{"compound": "monoclinic Ga2O3", "system": "Au_Ga, charge -1, spin 1/2, on the Ga site with 6 O at a mean 2.00 Å, about C1 symmetry, nucleus: Au with 5 O at 2.09 to 2.42 Å, part of the defect and with the most spin", "method": "HSE", "spin-up minus spin-down electron count in the atom's Voronoi cell [electrons]": 0.584, "site-projected net spin of s character (PAW sphere) [electrons]": -0.014, "l = 1 component of the spin population in the atom's PAW sphere [electrons]": -0.006, "N_d↑ − N_d↓ in the atom's PAW sphere [electrons]": 0.602}
{"compound": "the aqueous cleavage of the Ge-O bond of GeF3-OSi(OH)3 (a cluster model of a silicate of Ge) by HCl", "system": "3 further explicit waters, etchant at 1 mol/L, its parts already together, associative path", "method": "r²SCAN-D4/SMD//B3LYP-D4", "remark": "this method missed its lab check; no saddle was found, so a constrained structure stands in for it", "Gibbs free energy of the first transition state (Ge-Cl bond formation) relative to the separated reactants at 25 °C [kJ mol⁻¹]": 16.0}
{"compound": "S diffusion along the coincidence interface of Rh(111) with N-terminated wurtzite AlN(000-1)", "system": "domain-matched at 4:3 surface unit cells, 30° twist, AlN carrying strains of -0.1% and -0.1%", "method": "r²SCAN", "remark": "this method missed its lab check; an idealized interface", "relative energy of substitutional S, referenced to the most stable S state there [eV]": 0.00}
{"compound": "h-BN", "space_group": "P63/mmc", "system": "N on B's site next to interstitial H, at the measured lattice, charge -2, spin 1/2, about C1 symmetry, nucleus: N with 1 N at 1.35 Å and 2 B at 1.50 to 1.56 Å, part of the defect and with the most spin", "method": "HSE", "l = 1 component of the spin population in the atom's PAW sphere [electrons]": 0.355}
{"compound": "(2×2)-O_fcc/Ir(111) at θ_O = 0.25", "system": "Cl atom (bonded to Si, and to Ir of the surface) of intact adsorbed SiH3Cl, surface coverage 0.98 nm⁻²", "method": "r²SCAN ΔSCF on r²SCAN+rVV10 geometries", "remark": "its lab check passed, but had no case like this; at best metastable, as a reacted form is lower", "Cl 2p3/2 core-level binding energy relative to E_F (calibrated against one experimental peak) [eV]": 199.62}
{"compound": "Ti vacancy in a stack of monoclinic HfO2(010) between TiN(001) electrodes with 7.5 more O per nm²", "system": "outermost electrode layer at interface 1, site coordinated by 5 N + 1 O, 9.4×10¹³ cm⁻²", "method": "GGA-PBEsol", "remark": "one site in one model; includes another atom's leaving its site; includes a wider rearrangement of the stack; not checked against measurements", "E_f(E_F = E_F,electrode) relative to hcp Ti [eV]": 5.09}
{"compound": "a-Al2O3/a-Si3N4 interface with a nearby nitrogen vacancy", "system": "within a-Si3N4, 4.1 Å beyond interface 2, first shell of 2 Si", "method": "HSE", "remark": "one site in one model; its rebonding leaves an atom further out short of a bond", "total spin magnetization in charge state +3 [μ_B]": 0.00, "d_min(Si–Si) across the vacancy, q = +3 [Å]": 3.06}
{"compound": "intermediate in the aqueous cleavage of the Sc-O bond of ScCl2(H2O)-OSc(OH)2(H2O) (a cluster model of Sc2O3) by HF with H3O⁺", "system": "3 further explicit waters, etchant at 1 mol/L, its parts already together, a path on which the metal first binds the new group; at this point: with the bond whole and a new group other than water on the metal", "method": "ωB97M-V/SMD//B3LYP-D4", "Sc-O WBO (bond to leaving group)": 0.42, "IAO atomic charge at the Sc centre [e]": 1.20, "IAO charge on the leaving O [e]": -0.82, "WBI of the newly formed Sc–F bond": 0.58}
{"compound": "H-saturated Si(100)-2×1 (two H per dimer, one on each Si)", "system": "band of the antisymmetric deformation of CH3 bonded to C (2 modes per cell) at the reacting site after the step Si-H* + Ru(EtCp)(dmpd) → Si-Ru(EtCp)* + Hdmpd (dmpd = 2,4-dimethylpentadienyl), in-plane cell area of 1.2 nm²", "method": "r²SCAN+rVV10", "remark": "the product may have lower forms", "harmonic wavenumber of the lowest mode in the band [cm-1]": 1477, "harmonic vibrational frequency of the band's highest mode [cm-1]": 1487}
{"compound": "cobalt substituted for silicon at the (101) twin boundary in MnP-structured NiSi", "system": "Si substitutional site, 3.2 Å off the boundary plane, 1 solute/1.01 nm²", "method": "r²SCAN", "remark": "not checked against measurements", "bulk-to-segregation-site energy difference for the solute, substitutional in bulk NiSi as reference (negative = exothermic segregation) [eV]": -0.06}
{"compound": "outward diffusion of P at the Al-terminated γ-TiAl(110) surface", "system": "indices of the four-atom cell, 1.5 P atoms/nm², from its most stable site up to 2.15 Å deep to that on the surface", "method": "RPBE on rescaled rev-vdW-DF2 geometries", "remark": "not checked against measurements; the saddle leads to a state with a displaced host atom; not the effective barrier, as the route passes a lower minimum that would trap the atom", "energy of the saddle point relative to the starting site, without zero-point energy [eV]": 0.41}
{"compound": "monoclinic HfO2", "space_group": "#14", "system": "C_O–In_Hf, charge +3, on the O site with 3 Hf at 2.04 to 2.14 Å, atom: In with 4 O at 2.03 to 2.36 Å and 1 C at 2.15 Å, part of the defect", "method": "PBEsol ΔSCF on r²SCAN geometries", "remark": "such values missed their lab check, which had only other elements", "In 3d BE shift referenced to the indium-on-hafnium defect with charge -1 [eV]": 0.92}
{"compound": "amorphous InGaZnO4 with 6.9 OH per nm²", "system": "surface Zn atom (bonded to 4 O; 2.6 Å below the adsorbate-free surface's top heavy atom) beside the adsorbed product of the step O-BCl2* + H2O → O-BCl(OH)* + HCl (earlier: BCl3 binds at O-H and loses Cl as HCl), coverage 0.86 per nm²", "method": "r²SCAN on r²SCAN+rVV10 geometries", "remark": "one small patch, and a learned potential made the glass; the surface is metastable, as it has a lower form; the product may have lower forms", "ground-state QTAIM charge of Zn [e]": 1.30, "net Bader charge of the core-ionized zinc atom, core-hole charge included [e]": 1.90}
{"compound": "hydroxyl-covered monoclinic ZrO2(-111) with a bridging OH density of 4.5 × 10¹⁴ cm⁻²", "system": "C atom (in C11H19O2; bonded to 4 C; one of 2 alike) of reacted 2,2,6,6-tetramethyl-3,5-heptanedione (enol) (split into C11H19O2 (on Zr) and H (on O)), surface coverage 0.56 nm⁻²", "method": "HSE06 ΔSCF on r²SCAN+rVV10 geometries", "remark": "not checked against measurements; other products may be lower", "core-level C 1s binding-energy shift (relative to C bonded to 4 C in gaseous Hthd, a mean over 2 such atoms) [eV]": -0.70}
{"compound": "hafnon (HfSiO4)", "system": "P_Si–Ti_Hf, charge -1, spin 1, about Cs symmetry, nucleus: Hf with 8 O at 2.12 to 2.31 Å, 3.6 Å from the atom with the most spin", "method": "DD-PBE0 on HSE06 geometries", "spin-up minus spin-down electron count in the atom's Voronoi cell [electrons]": 0.005}
{"compound": "CoSi2", "space_group": "#225", "system": "brittle cleavage along a (111) sheet of Hf solutes occupying Co lattice sites, fluorite-type structure, 2.05 Hf per nm² (1 per 4 primitive surface cells), charge-neutral cell, cleaved between atomic planes 1.53 Å apart, Si-terminated on both sides", "method": "PBEsol on rescaled r²SCAN geometries", "remark": "not checked against measurements", "change in relaxed work of separation per Hf atom (bulk-to-surface segregation energy, negative if embrittling) [eV]": -1.59, "change in relaxed work of separation ΔW_sep/W_sep,0 relative to the pure crystal [%]": -15.2, "relaxed work of separation W_sep (both surfaces combined) [J/m^2]": 2.90}
{"compound": "Si3N4 on the polar faces of Al0.25Ga0.75N", "system": "Si atom (bonded to 4 N at 1.74 to 1.91 Å; 4.1 Å from the defect's centre; 2.2 Å into the amorphous Si3N4 from the interface at the metal face (0001) of Al0.25Ga0.75N) at a Ga dangling bond (backed by three N) (charge +1; 1.1 Å into the Al0.25Ga0.75N from the interface at the metal face (0001) of Al0.25Ga0.75N) in a stack", "method": "PBEsol ΔSCF on HSE06 geometries", "remark": "atoms' shifts narrowly missed their lab check; one small model of the interface; the frozen core made Si's shifts 12% too large in test molecules", "Si 2p binding energy shift relative to the average inside the defect-free amorphous Si3N4 [eV]": 0.81, "ΔE_init(Si 2p) relative to the mean binding energy inside defect-free a-Si3N4 [eV]": 0.99, "final-state contribution to the Si 2p core-level shift relative to the mean line inside defect-free amorphous Si3N4 [eV]": -0.18}
{"compound": "gas-phase OA reaction Ir(hfac)(CO) + SiH2Cl2 ⟶ Ir(SiH2Cl)(hfac)Cl(CO)", "system": "hfac: hexafluoroacetylacetonate", "method": "PBE0-D3(BJ)//ωB97X-D3(BJ)", "remark": "the same calculation in ωB97M-V missed its lab check on transition metals' reaction enthalpies", "enthalpy of reaction at 298 K [kJ mol⁻¹]": -189.3}
{"compound": "aqueous conversion of [Ge(C4H4O5)(OH)3]⁻ (trigonal bipyramidal, singlet, ligand bound by 1 alcohol O and 1 carboxyl O, protonated at carboxyl O) to [Ge(C4H3O5)(OH)2]⁻ (square pyramidal, singlet, ligand bound by 1 alcohol O and 2 carboxyl O)", "system": "balanced by liquid water; ligand, in any protonation state: L-malate", "method": "r²SCAN-D4/SMD//B3LYP-D4 with no outer waters", "remark": "not checked against measurements", "standard Gibbs energy change at 25 °C [kJ mol⁻¹]": 18.2}
{"compound": "the reaction N2H4* → NH2NH* + H* on Ru(0001) precovered with 2.0 tmm per nm²", "system": "1.02 nm² cell, tmm: trimethylenemethane", "method": "RPBE//rev-vdW-DF2", "remark": "not checked against measurements", "ΔE_rxn (species adsorbed separately) [eV]": -0.76}
{"compound": "near-interfacial V_O defect with one H atom added, a-HfO2 on a-Al2O3", "system": "within non-crystalline HfO2, 0.9 Å from interface no. 1", "method": "HISS", "remark": "one site in one model; a nearby site is lower; a lower state of another sort isn't counted; includes a wider rearrangement of the stack; not checked against measurements", "energy required to remove the H atom to a free neutral atom at fixed defect charge +1 [eV]": 4.07}
{"compound": "interstitial Pd solute atom in hydrogenated amorphous silicon carbonitride SiCN:H (39% H)", "system": "charge state +2, E_F at midgap, averaged over the lowest-energy site of each cell", "method": "HSE06 on r²SCAN geometries", "remark": "not checked against measurements; the glass is a bond-switching model; the glass settled further in some cells", "dissolution energy with respect to a free Pd atom [eV]": 0.56}
{"compound": "wurtzite AlN", "system": "B_Al–Mg_Al, charge 0, spin 1/2, about Cs symmetry, nucleus: N with 1 B at 1.47 Å, 2 Al at 1.90 to 1.91 Å and 1 Mg at 2.12 Å, 3.26 Å from the atom with the most spin", "method": "r²SCAN on HSE06 geometries", "spin-up minus spin-down electron count in the atom's Voronoi cell [electrons]": 0.029}
{"compound": "wurtzite ZnO", "space_group": "P63mc", "system": "Ga on Zn's site next to a vacancy of Zn, net spin 2 μB at charge +1 and 1 μB at charge 0", "method": "r²SCAN", "remark": "less sure for a partly filled level; one charge would lose its carrier to a band; this method missed its lab check", "(+/0) level relative to the valence band maximum [eV]": -0.12, "(+/0) level's depth below the conduction band minimum [eV]": 1.37}
{"compound": "zincblende GaAs", "system": "Mg_Ga–V_As, charge +1, spin 1/2, about C3v symmetry, nucleus: Ga with 4 As at 2.46 to 2.48 Å, 3.82 Å from the atom with the most spin, mean of 6 alike", "method": "PBEsol on HSE06 geometries", "remark": "this charge is never the stable one; not fully relaxed; the isotropic part lacks core polarization", "isotropic hf interaction constant a of ⁶⁹Ga [MHz]": 36.1, "axial hyperfine coupling constant b of ⁶⁹Ga (with A∥ = a + 2b) [MHz]": 1.70}
{"compound": "cubic BAs", "space_group": "F-43m", "system": "vacancy of As, net spin 1 μB at charge 0 and 0 μB at charge -1", "method": "r²SCAN", "remark": "the same atoms are lower as another defect; the spin is unsure; may be a broken-symmetry spin state; such energies were too low in their lab check", "E_em for electron capture at q = 0 (vertical, if radiative) [eV]": 0.55, "vertical absorption energy for exciting an electron from the defect at charge -1 to the conduction band [eV]": 0.67, "classical (Franck-Condon) emission energy for radiative hole capture at charge -1 [eV]": 0.71, "vertical photoionization energy for hole emission from charge state 0 [eV]": 0.82}
{"compound": "wurtzite GaN with Mg on 6.25% of the cation sites and Mo on 2.08% of the cation sites", "system": "stress-free, one quasi-random Ga44Mg3MoN48 cell, lowest unconstrained path found for polarization reversal in 48 formula units", "method": "HSE06 on r²SCAN+rVV10 geometries", "calculated electronic band gap (at the transition state) [eV]": 2.07}
{"compound": "O vacancy in the near-interface region of amorphous HfO2 on a single WSe2 layer", "system": "within a-HfO2, 6.3 Å beyond interface 1, first shell of 3 Hf", "method": "HSE06+D3(BJ)", "remark": "one site in one model", "total spin magnetization in charge state +2 [μ_B]": 0.00, "d_min(Hf–Hf) across the vacancy, q = +2 [Å]": 3.50}
{"compound": "α-Al2O3", "space_group": "R-3c", "system": "La on Al's site next to a vacancy of O, net spin 0 μB at charge 0 and 1 μB at charge -1", "method": "r²SCAN", "mass-weighted structural difference ΔQ = (Σ m_i ΔR_i²)^½ between charge states 0 and -1 [amu^½ Å]": 2.15, "ΔR_max between charge states 0 and -1 [Å]": 0.15}
{"compound": "Al(acac) adsorbed on Al/Ru-terminated RuAl(110)", "system": "acac: acetylacetonate", "method": "rev-vdW-DF2", "closest Al(ads)–Ru(surf) contact [Å]": 2.46, "shortest Al_ads–Al_surf distance [Å]": 2.87, "longest C-C bond length in the adsorbate [Å]": 1.49, "intra-adsorbate Al–O bond length [Å]": 1.84, "maximum C–O bond distance in the adsorbate [Å]": 1.30}
{"compound": "clean Mo(110) surface", "system": "band of the C-H stretch of CH3 bonded to Mo and Si (the highest in wavenumber of 3 such; 2 modes per cell) at the reacting site after the step SiHMe3 → SiMe3* + H*, in-plane cell area of 1.1 nm²", "method": "r²SCAN+rVV10", "remark": "such values missed their lab check in r2SCAN+rVV10; the product may have lower forms", "intensity-weighted average harmonic wavenumber [cm-1]": 3024, "anharmonic wavenumber estimated from a Morse potential [cm-1]": 2894, "harmonic wavenumber with deuterium substituted for hydrogen [cm-1]": 2194}
{"compound": "unpassivated In0.5Ga0.5As(110) surface", "system": "etch step COF2(g) → COF (on 1 As) + F (on 1 In) (COF2 breaking its C-F bond), simulation cell of 1.46 nm²", "method": "r²SCAN+rVV10", "remark": "the alloy is an ordered stand-in; the saddle covers only a later part of the step", "ΔZPE (separated reactants → TS) [eV]": -0.04}